First-principles data

DFT-r2SCAN run on cubic Li7MgNa4Sn4 (P-43m, cubic) finished: mean atomic volume = 20.7 Å³/atom
r2SCAN+U run on orthorhombic CuO3Tb (Pnma, orthorhombic) finished: mean atomic volume = 10.8 Å³/atom
optB86b-vdW run on tetragonal Bi2Pb3Pd (I4/mcm, tetragonal) finished: mean atomic volume = 28.6 Å³/atom
DFT-r2SCAN run on tetragonal GaIn3N4 (I-42m, tetragonal) finished: mean atomic volume = 14.4 Å³/atom
DFT-r2SCAN run on tetragonal GaInPb3Tl (P4/nmm, tetragonal) finished: mean atomic volume = 28.2 Å³/atom
PBE0 run on triclinic Cs2KO8Rb3Ta2 (P1, triclinic) finished: mean atomic volume = 23.4 Å³/atom
DFT-r2SCAN run on orthorhombic GeIn2MgP4 (Pmn2_1, orthorhombic) finished: mean atomic volume = 23.9 Å³/atom
DFT-r2SCAN run on Li2Al2Sb2O9 (P-3c1), no spin finished: mean atomic volume = 9.7 Å³/atom